Simulation summary

PdIn₂ (Fddd) / PBEsol / bulk modulus K 97 GPa
TaPd2Au (Fmmm) / HSE06 / bulk modulus K 222 GPa
Ca₂Pd₆Sb₃ (P6̄2m) / PET-OMat-S (machine-learned potential) / bulk modulus K 77 GPa
Hf₃ZrTi₂Ag₆ (Cmm2) / PET-OMat-S (machine-learned potential) / bulk modulus K 109 GPa
K₂PtI₄ (P4/mmm) / MACE-MPA-0+D3(BJ) (machine-learned potential) / bulk modulus K 11 GPa
InGaAl₂B₂P₆ (P1) / r²SCAN / bulk modulus K 100 GPa
Co4Ag5Cu3 (P3m1) / EAM (force field) / bulk modulus K 125 GPa
HfZr₂MoC₄ (R3m) / PBEsol / bulk modulus K 269 GPa